Calculated properties

With SevenNet-l3i5 (machine-learned potential), we obtain for Sc3PdO (I4/mcm) (remark: without LO-TO splitting) a highest zone-center phonon of 350 cm⁻¹.
Calculations on Ta substituting for Nb (16-fold site) in Nb (P63/mmc) (1 in 36) with r²SCAN yield a substitution energy of 0.03 eV.
With rVV10, we obtain for SnGe3PbC5 (R3m) a calculated band gap of 0.00 eV.
Calculations on CrMoAs2 (010) (Pmc2_1) (thickness t = 18.7 Å) with LDA (remark: doubtful: it includes the strain energy of another functional's geometry) yield a surface energy of 2.56 J/m².
Calculations on HgZnSTe (P6_3mc) with r2SCAN0 yield a calculated widest gap near the Fermi level of 1.406 eV and a calculated gap between filled and empty levels of 1.406 eV.
Calculations on YLuS3 (110) (Cmcm) (thickness t = 10.7 Å) with r2SCAN+rVV10 yield an ionization energy of 5.53 eV.
With r2SCAN+SOC, we obtain for a neutral Al-site vacancy (4-fold site) in BaZnAl3 (I4mm) (45-atom supercell, referenced to the pure elements) a formation energy of 1.41 eV.
Calculations on Cd5HgS3Se3 (Cm) with r²SCAN yield a volume of 27.3 Å³ per atom.
Calculations on Ni substituting for Cu in CsCu4S3 (P4/mmm) (1 in 16) with GGA-PBEsol yield a substitution energy of 0.05 eV.
Calculations on In3AlP2As2 (Cmm2) with PBE0@PBE yield a calculated band gap of 2.04 eV.
Calculations on a neutral interstitial O atom in Zr3ZnIn2 (P4/mmm) (24-atom supercell, referenced to the pure elements) with MACE-MPA-0 (machine-learned potential) yield a formation energy of -3.96 eV.
Calculations on Hf2TiN2 (C2/m) with r2SCAN+SOC (remark: doubtful: it includes the strain energy of another functional's geometry) yield a formation energy of -1.61 eV per atom.
With r2SCAN+D3(BJ), we obtain for HfZrI2Br2Cl2 (C2) a volume of 32.5 Å³ per atom.
Calculations on the (100) surface of Mn3Ga2Al (Cmmm) (3.8 Å film) with HISS (remark: doubtful: it includes the strain energy of another functional's geometry) yield a surface energy of 0.78 J/m².
Calculations on a neutral interstitial Cu atom in SrSnP2O8 (P-3) (36-atom supercell, referenced to the pure elements) with N12 yield a formation energy of 3.04 eV.
Calculations on ZrTaC2 (010) (C2/m) (thickness t = 6.4 Å) with r²SCAN yield a surface energy of 3.43 J/m².
Calculations on TiTa2Mo (010) (Immm) (thickness t = 6.9 Å) with LDA (VWN) yield a density of states within about 0.2 eV of the Fermi level of 1.323 states/eV per atom.
Calculations on LaYNb2O8 (I-4) with LAK yield a calculated band gap of 4.56 eV.
With HSE, we obtain for K2Na3LiNi2O4 (C222) a largest spin moment on one atom of 0.920 μB and an energy of mixing from KNa2NiO2 and KLi2NiO2 in the I4/mmm structure of 11.40 meV/atom.
Calculations on K4BeP2 (R-3m) with r2SCAN+D3(BJ)-ATM yield a calculated smallest direct gap of 1.667 eV.
With DD-RSH-CAM, we obtain for substitutional vanadium on the Ge site in MgAgAs-type TiPtGe (12.5% V substitution) a calculated widest gap near the Fermi level of 1.049 eV, a calculated gap between filled and empty levels of 0.000 eV, a net spin moment of the cell of 1 μB and a largest spin moment on one atom of 1.922 μB.
With SevenNet-l3i5 (machine-learned potential), we obtain for ScPdNiGa (110) (F-43m) (thickness t = 8.7 Å) a surface energy of 0.95 J/m².
Calculations on YScIn2N4 (Cmmm) with r²SCAN yield a lattice constant a of 6.617 Å, a lattice constant b of 9.390 Å and a lattice constant c of 3.308 Å.
Calculations on BaScSn (100) (P4/nmm) (thickness t = 5.0 Å) with MACE-MPA-0 (machine-learned potential) yield a surface energy of 0.56 J/m².